According to BEEF-vdW on rev-vdW-DF2 geometries, an ordered monolayer of the thiol C6H6S (R-SH → RS* + H*, R = phenyl, H* on a surface anion) on adsorbate-free Cu$_2$O(111) (4.84 molecules per nm², 3 per cell) (remark: this kind of calculation missed its lab check; such changes were mostly too negative; a non-stoichiometric surface may be more stable; the molecules pull a cation off the surface, and may etch it) has a change in work function on coating (the step in the vacuum level, with no band bending) of -1.33 eV. According to r²SCAN+rVV10 on rev-vdW-DF2 geometries, an ordered monolayer of the carboxylic acid C7H6O2 (R-COOH → RCOO* + ½ H2, R = phenyl) on bare (111)-oriented copper surface (5.21 molecules per nm², 2 per cell) (remark: this kind of calculation missed its lab check; such changes were mostly too negative) has a change in work function on coating of -1.76 eV. At the optB88-vdW on rev-vdW-DF2 geometries level, an ordered monolayer of the phosphonic acid C11H26NO3P (R-PO(OH)2 → RPO3H* + H*, R = 11-aminoundecyl, H* on a surface anion) on bare m-HfO$_2$(-111) surface (2.29 molecules per nm², 1 per cell) (remark: this kind of calculation missed its lab check; such changes were mostly too negative; protons moved, so the layer isn't quite the equation's product) shows a change in work function on coating (the step in the vacuum level, with no band bending) of -1.92 eV. At the r²SCAN+rVV10 on rev-vdW-DF2 geometries level, an ordered monolayer of the carboxylic acid C13H10O2 (R-COOH → RCOO* + H*, R = biphenyl-4-yl, H* on a surface anion) on pristine α-Al$_2$O$_3$(0001) (3.41 molecules per nm², 2 per cell) (remark: this kind of calculation missed its lab check; such changes were mostly too negative) shows a change in work function on coating (the step in the vacuum level, with no band bending) of -1.31 eV. At the BEEF-vdW on rev-vdW-DF2 geometries level, an ordered monolayer of the thiol C8H18S (R-SH → RS* + ½ H2, R = octyl) on bare W(110) (3.54 molecules per nm², 1 per cell) (remark: this kind of calculation missed its lab check; such changes were mostly too negative) shows a change in work function on coating of -2.04 eV. At the rev-vdW-DF2 level, an ordered monolayer of the phosphonic acid C11H25O3P (R-PO(OH)2 → RPO3H* + ½ H2, R = undecyl) on bare (110)-oriented molybdenum surface (3.58 molecules per nm², 1 per cell) (remark: this kind of calculation missed its lab check; such changes were mostly too negative) shows a change in work function on coating of -1.95 eV. At the optB88-vdW on rev-vdW-DF2 geometries level, an ordered monolayer of the phosphonic acid C11H25O3P (R-PO(OH)2 → RPO3H* + H*, R = undecyl, H* on a surface anion) on bare anatase TiO$_2$(101) slab (3.45 molecules per nm², 2 per cell) (remark: this kind of calculation missed its lab check; such changes were mostly too negative) shows a change in work function on coating (the step in the vacuum level, with no band bending) of -1.35 eV. At the BEEF-vdW on rev-vdW-DF2 geometries level, an ordered monolayer of the silanetriol C11H24O3Si (O-H* + R-Si(OH)3 → O-Si(OH)2R* + H2O, R = undec-10-enyl) on (101) face of α-cristobalite (SiO$_2$) bearing 4.9 single silanol groups per square nanometre (2.45 molecules per nm², 1 per cell) (remark: this kind of calculation missed its lab check; such changes were mostly too negative; the silanes aren't cross-linked) shows a change in work function on coating (the step in the vacuum level, with no band bending) of 0.14 eV. At the rev-vdW-DF2 level, an ordered monolayer of the amine C4H11N (R-NH2 → RNH2*, R = butyl) on bare Ru(0001) (4.54 molecules per nm², 2 per cell) (remark: this kind of calculation missed its lab check; such changes were mostly too negative) shows a change in work function on coating of -2.93 eV. According to BEEF-vdW on rev-vdW-DF2 geometries, an ordered monolayer of the phosphonic acid C6H7O3P (R-PO(OH)2 → RPO3* + H2, R = phenyl) on adsorbate-free TiN(100) (4.48 molecules per nm², 2 per cell) (remark: this kind of calculation missed its lab check; such changes were mostly too negative) has a change in work function on coating of 0.62 eV. At the optB88-vdW on rev-vdW-DF2 geometries level, an ordered monolayer of the phosphonic acid C2H7O3P (R-PO(OH)2 → RPO3H* + H*, R = ethyl, H* on a surface anion) on bare monoclinic WO3(001) (3.69 molecules per nm², 2 per cell) (remark: this kind of calculation missed its lab check; such changes were mostly too negative; protons moved, so the layer isn't quite the equation's product) shows a change in work function on coating (the step in the vacuum level, with no band bending) of -1.82 eV. At the r²SCAN+rVV10 on rev-vdW-DF2 geometries level, an ordered monolayer of the carboxylic acid C19H38O2 (R-COOH → RCOO* + H*, R = octadecyl, H* on a surface anion) on bare monoclinic ZrO2(-111) (4.51 molecules per nm², 2 per cell) (remark: this kind of calculation missed its lab check; such changes were mostly too negative) shows a change in work function on coating (the step in the vacuum level, with no band bending) of -1.31 eV.